1. Ni$_3$Sn$_4$ (C2/m): PBEsol + Boltzmann transport (remark: the same calculation in r2SCAN missed its lab check) phonon-limited resistivity at 673 K, xx component, along a 42.9 μΩ-cm, yy component of the phonon-limited resistivity tensor at T = 673 K, b direction 20.6 μΩ-cm, phonon-limited ρ$_{zz}$ at T = 673 K 37.7 μΩ-cm, phonon-limited ρ$_{xz}$ at T = 673 K 13.8 μΩ-cm, direction-averaged phonon-limited resistivity at 673 K 28.6 μΩ-cm
2. TaIr (Pmma): PBEsol + Boltzmann transport (remark: the same calculation in r2SCAN missed its lab check; the phonons aren't converged; the lattice has imaginary phonons at 295 K in one or more functionals; the mean free path is too short for Boltzmann transport to be reliable) phonon-limited electrical resistivity along a at 673 K 104 μΩ-cm, ρ$_{ph}$ along the b axis at 673 K 56.1 μΩ-cm, phonon-limited electrical resistivity along c at 673 K 59.9 μΩ-cm, direction-averaged phonon-limited resistivity at 673 K 68.0 μΩ-cm